{"compound": "intralayer C interstitial in free-standing monolayer InSe", "method": "rev-vdW-DF2", "remark": "the same atoms are lower as another defect; not checked against measurements", "formation energy when neutral (from graphite) [eV]": 4.48}
{"compound": "zinc-blende Ge₀.₅Si₀.₅", "system": "point defect Ta_{Si}, ordered model, q = +1, Ta relaxed off-site, interstitial–vacancy-like geometry, without phonon–carrier scattering, n_def = 1×10²⁰ cm⁻³", "method": "HSE06 (partly with r2SCAN force constants) + T-matrix and Boltzmann transport", "remark": "the same calculation in r2SCAN missed its lab check on dopants that give free carriers; from a small supercell, whose images affect the defect strongly; the real, disordered material conducts heat much less well", "phonon thermal conductivity k_ph at 300 K for a Casimir length of 20 nm [W/(m·K)]": 5.70, "phonon thermal conductivity k_ph at 300 K for a Casimir length of 100 nm [W/(m·K)]": 9.15, "phonon thermal conductivity k_ph at 300 K for a Casimir length of 1000 nm [W/(m·K)]": 14.6}
{"compound": "4H-silicon carbide", "space_group": "P6₃mc", "system": "V_{C}–Ti_{Si} pair, C_h–Si_k site pair, total magnetization 0 μ_B (q = 0) and 1 μ_B (q = -1)", "method": "HSE06 hybrid DFT", "remark": "the spin is unsure; a lower electronic state was found; such values missed their lab check", "E_rel (q = 0, from the q = -1 geometry) [eV]": 0.47, "HR factor, q = 0, starting at the q = -1 geometry": 9.5, "effective phonon energy ħΩ in charge state 0, along the 0/-1 configuration coordinate [meV]": 43, "E_rel (q = -1, from the q = 0 geometry) [eV]": 0.47, "HR factor, q = -1, starting at the q = 0 geometry": 9.3, "effective phonon energy ħΩ in charge state -1, along the 0/-1 configuration coordinate [meV]": 45}
{"compound": "free pair of neutral scandium and krypton atoms", "system": "screened-to-unscreened ratio of the internuclear potential, for the lowest state found", "method": "scalar-relativistic r2SCAN", "remark": "not checked against measurements", "φ(r = 3.25 Å)": 3.09e-05, "φ(r = 3.5 Å)": 1.82e-05}
{"compound": "amorphous SiO₂ film surface with an areal OH density of 4.1/nm²", "system": "reaction O-H* + Ru(chd)(CO)3 → O-Ru(CO)3(chd·H)* (Ru(chd)(CO)3 = tricarbonyl(1,3-cyclohexadiene)ruthenium) at a full inhibitor layer of acetic acid (bound by AcOH + OH* → C2H3O2* + H2O; 3.4 per nm²), less one molecule per cell,, surface cell area 1.45 nm², p = 10 Pa", "method": "transition-state theory on rev-vdW-DF2//r2SCAN+rVV10", "remark": "not checked against measurements; an unconfirmed saddle; one patch of a glass that a learned potential made; the product can fall back, so it assumes a further step that takes 1 s; the slab has a lower form; with estimated vibrations", "common logarithm of the net per-site reaction rate in s⁻¹ at 150 °C, competition from other reactions ignored": -17.6, "common logarithm of the net per-site reaction rate in s⁻¹ at 250 °C, competition from other reactions ignored": -17.2, "common logarithm of the net per-site reaction rate in s⁻¹ at 350 °C, competition from other reactions ignored": -16.9}
{"compound": "scandium-doped wurtzite GaN, 25% of cation sites, column-ordered along the c direction", "system": "Ga₃₆Sc₁₂N₄₈ supercell, zero stress", "method": "r2SCAN+rVV10", "remark": "not checked against measurements", "thickness-mode electromechanical coupling coefficient kt² [%]": 6.0}
{"compound": "amorphous In-Ga-Zn-O (In:Ga:Zn = 5:1:3)", "system": "In atom (bonded to 5 O; 3.59 Å from the defect) at an O vacancy holding one H (charge -1; as H on metal; the missing O was bonded to 3 In and 1 Zn; nearest metals In at 1.9 Å, Zn at 2.3 Å, In at 2.3 Å, In at 2.5 Å and In at 3.7 Å)", "method": "r2SCAN meta-GGA", "remark": "such values missed their lab check, which had only other elements; a learned potential made the glass; it may ionize in a larger cell; metals trap two of the electrons, and in HSE06 such forms are almost never as stable as charge +1", "C_Q(¹¹⁵In) [MHz]": -254, "quadrupole asymmetry parameter η": 0.69}
{"compound": "the gas-phase reaction Ir(acac)(cod) → Ir(CH3)(cod) + CH3C(O)CHCO", "system": "acac: acetylacetonate, cod: 1,5-cyclooctadiene", "method": "r2SCAN-D4//PBE0-D3(BJ)", "remark": "not checked against measurements", "enthalpy of reaction at 298 K [kJ mol⁻¹]": 313.9}
{"compound": "Ge(111)-H surface", "system": "reaction Si3H8(g) + H* → SiH3* + Si2H6(g) (exchange with a surface group; the two bonds swap partners) at a surface Ge atom, 1.25 nm² supercell", "method": "transition-state theory on rev-vdW-DF2//r2SCAN+rVV10", "remark": "not checked against measurements", "log10 of the reaction rate per free site in s⁻¹ from the gas at 1 Torr and 300 °C": -13.2, "log10 of the reaction rate per free site in s⁻¹ from the gas at 1 Torr and 400 °C": -11.0, "log10 of the reaction rate per free site in s⁻¹ from the gas at 1 Torr and 500 °C": -9.3, "log10 k_ads→TS (k in s⁻¹) at 300 °C": -4.1, "log10 k_ads→TS (k in s⁻¹) at 400 °C": -1.6, "log10 k_ads→TS (k in s⁻¹) at 500 °C": 0.3}
{"compound": "NH₂/NH-terminated amorphous Si₃N₄ (4.3 NH₂/nm², 4.3 NH/nm²)", "system": "tris(tert-butoxy)(hydroxy)silane adsorbed, surface cell area 1.16 nm², p = 10 Pa", "method": "transition-state theory on HSE06-D3(BJ)//r2SCAN+rVV10", "remark": "not checked against measurements; crowded by its periodic images; one patch of a glass that a learned potential made; the slab has a lower form", "log₁₀ of the equilibrium fractional surface coverage of the undissociated molecule at 250 °C, reactions excluded": -1.1}
{"compound": "single O atom inserted into amorphous Ta₂N", "system": "averaged over supercells, no ZPE correction", "method": "r2SCAN meta-GGA", "remark": "not checked against measurements; for H in metallic glasses such barriers are mostly above the measured ones; a learned potential made the glass", "per-atom activation energy of the permeation coefficient with spin-triplet O₂ gas as the reference [eV]": -2.13}
{"compound": "gaseous SnH3Ph", "method": "PBE0-D3(BJ)", "interatomic distance between the central tin atom and the hydrogen atom of the ligand [Å]": 1.710, "interatomic distance between the central tin atom and the carbon atom of the ligand [Å]": 2.133, "IAO atomic charge at the Sn center [e]": 0.69, "QTAIM atomic charge q(Sn) at the central atom [e]": 1.45}
{"compound": "0.25 ML O(fcc)/Ir(111)-(2×2)", "system": "C atom (bonded to H, O and 2 C) of intact adsorbed iPrOH, surface concentration Γ = 0.98 nm⁻²", "method": "r2SCAN+rVV10", "bond length d(C-H) [Å]": 1.09, "bond length d(C-O) [Å]": 1.47, "internuclear distance of the carbon-carbon bond [Å]": 1.51, "height h above the top non-H atom of the adsorbate-free slab [Å]": 2.0}
{"compound": "gas-phase dissociative ionization e⁻ + Fe(C4H6)(CO)3 → Fe(CO)3 + 1,3-C4H6⁺ + 2 e⁻", "system": "ligand: butadiene", "method": "PBE0-D3(BJ)//ωB97X-D3(BJ)", "remark": "not checked against measurements; the double hybrid and the other functionals disagree", "thermochemical threshold E_th(0 K) [eV]": 10.97}
{"compound": "La2RhIn8", "space_group": "P4/mmm", "system": "r2SCAN structure", "method": "LAK + Boltzmann transport with a constant mean free path", "remark": "not checked against measurements", "orbital MR (B ⊥ I, Bλ = 100 T nm, three-axis average) [%]": 3.0, "orbital MR (B ⊥ I, Bλ = 1000 T nm, three-axis average) [%]": 63, "longitudinal orbital MR ratio [ρ(B) − ρ(0)]/ρ(0) at Bℓ = 100 T nm, three-axis mean [%]": 1.5, "longitudinal orbital MR ratio [ρ(B) − ρ(0)]/ρ(0) at Bℓ = 1000 T nm, three-axis mean [%]": 21}
{"compound": "sulfur-doped R3m InGaZnO₄ with a dopant concentration of 3.1×10²¹ cm⁻³ (6.25% of the oxygen sites)", "system": "crystal with Ga and Zn in separate layers, periodic array of neutral dopants, site beside 1 Ga and 3 Zn, at the undoped r2SCAN lattice, site symmetry 3m, no spin-orbit coupling", "method": "TASK on r2SCAN geometries", "remark": "not checked against measurements; another form is close in energy, and other methods may prefer it", "valence-band shift ΔE_v relative to the undoped crystal, aligned at the host cores [eV]": 0.364, "spectral weight P_Km(k) of the valence band edge state [%]": 64, "S-projected weight of the valence-band edge [%]": 26, "E_C(doped) − E_C(undoped) with the host cores aligned [eV]": 0.154, "fraction of spectral weight preserved at the conduction band edge [%]": 94, "proportion of the CBM wavefunction residing on S [%]": 2.5}
{"compound": "CCHCHC(O)CHC(ads) → CCHC(O)CHCC(ads) + H(ads) on the Mo(110) surface", "method": "RPBE//rev-vdW-DF2", "forward activation barrier from the adsorbed reactant [eV]": 0.94}
{"compound": "slab model of the monoclinic ZrO₂ (-101) surface (P21/c, free-standing, 8 cation layers)", "system": "3 HCl adsorbed on each surface per 35 Å² cell", "method": "r2SCAN+rVV10", "remark": "not checked against measurements", "mean metal–ligand bond length of surface OH species attached to 3 metal centres [Å]": 2.30, "avg. OH Bader charge (at the surface, bound to 3 cations) [e]": -0.71, "mean cation–H₂O bond distance for 1-fold coordinated H₂O at the surface [Å]": 2.22, "average q_Bader of surface H₂O bound to 1 cation [e]": -0.01}
{"compound": "amorphous In-Ga-Zn oxide (In:Ga:Zn = 1:3:6)", "system": "Zn atom (bonded to 4 O; 3.80 Å from the defect) at interstitial H (charge -1; as H on metal; nearest metals Ga at 1.6 Å, Zn at 2.0 Å, Zn at 2.1 Å, Zn at 3.2 Å and Zn at 3.3 Å)", "method": "r2SCAN meta-GGA", "remark": "not checked against measurements; a learned potential made the glass; usually not the lowest form at this charge; without the cell's charged background, about 0.2 eV higher per unit of positive charge; with the core hole its sign may differ", "initial-state Zn 1s core-level binding energy shift relative to the Zn average in the defect-free film [eV]": -0.36, "Zn 1s BE shift (initial state only, same atom, defective minus pristine) [eV]": -0.24}
{"compound": "the gas-phase ligand exchange TaI5 + Si2H6 → TaHI4 + SiH3SiH2I", "method": "transition-state theory with Eckart tunneling on ωB97M-V//ωB97X-D3(BJ)", "remark": "not checked against measurements", "decadic logarithm of the reaction rate constant in cm³ per molecule per second at 100 °C in the high-pressure limit": -23.1, "decadic logarithm of the reaction rate constant in cm³ per molecule per second at 200 °C in the high-pressure limit": -21.3, "decadic logarithm of the reaction rate constant in cm³ per molecule per second at 300 °C in the high-pressure limit": -20.1, "decadic logarithm of the reaction rate constant in cm³ per molecule per second at 400 °C in the high-pressure limit": -19.3}
{"compound": "the reaction CH3CH2CH* → CH3CH2C* + H* on Ru(0001)", "method": "harmonic transition-state theory on RPBE//rev-vdW-DF2", "200 °C forward rate constant, log10(k/s⁻¹)": 13.0, "300 °C forward rate constant, log10(k/s⁻¹)": 13.1, "400 °C forward rate constant, log10(k/s⁻¹)": 13.1, "log10 of the reverse rate coefficient in s⁻¹ per surface site at 300 °C, for unit coverages of the reacting species": 6.9}
{"compound": "Re on Mo's site beside O on S's site in free-standing monolayer 2H-MoS2", "method": "rev-vdW-DF2", "remark": "a lower bound, as the guest's own compounds aren't counted; not checked against measurements", "formation energy in the neutral charge state (Mo-rich limit, μ_Re from hcp Re, μ_O from O₂ gas) [eV]": -0.67, "formation energy in the neutral charge state (S-rich limit, μ_Re from hcp Re, μ_O from O₂ gas) [eV]": -2.00}
{"compound": "the gas-phase reaction WOCl4 + H2O → WOCl3(OH) + HCl", "method": "ωB97M-V//PBE0-D3(BJ)", "remark": "not checked against measurements", "enthalpy of reaction at 298 K [kJ mol⁻¹]": -2.7, "ΔG (298 K, 1 bar) [kJ mol⁻¹]": -6, "ΔG (500 K, 1 bar) [kJ mol⁻¹]": -7, "ΔG (700 K, 1 bar) [kJ mol⁻¹]": -9}
{"compound": "the gas-phase ligand exchange ScCp3 + Al(CH3)3 → Sc(CH3)Cp2 + Al(CH3)2Cp", "method": "transition-state theory with Eckart tunneling on ωB97M-V//ωB97X-D3(BJ)", "remark": "not checked against measurements; overstated, as the saddle lies below the reactants", "decadic logarithm of the reaction rate constant in cm³ per molecule per second at 100 °C in the high-pressure limit": -14.8, "decadic logarithm of the reaction rate constant in cm³ per molecule per second at 200 °C in the high-pressure limit": -14.6, "decadic logarithm of the reaction rate constant in cm³ per molecule per second at 300 °C in the high-pressure limit": -14.6, "decadic logarithm of the reaction rate constant in cm³ per molecule per second at 400 °C in the high-pressure limit": -14.5}